{"formula": "In2Ga2BAs5", "sg": "R3m", "case": "(11-20) surface, 6.0 Å film", "xc": "LDA", "remark": "doubtful: it includes the strain energy of another functional's geometry", "surface energy [J/m²]": 0.5}
{"formula": "(11-20)-oriented TlGeSbBr6 surface", "sg": "P312", "case": "t_film = 10.7 Å", "xc": "HISS", "remark": "doubtful: the cells may differ in a second way, such as a distortion that only some of them made, so their differences needn't come from the stated change", "calculated band gap [eV]": 3.3}
{"formula": "In8TeS2Se5", "sg": "Pm", "case": "2D form, layer number N = 1", "xc": "HSE06+D3", "remark": "doubtful", "electron affinity [eV]": 4.0}
{"formula": "HfZr3S8", "sg": "P2/m", "case": "Se substituting for S (site 2 of 4), 1 in 24", "xc": "B3LYP", "calculated widest gap near the Fermi level [eV]": 2.110, "calculated gap between filled and empty levels [eV]": 2.110}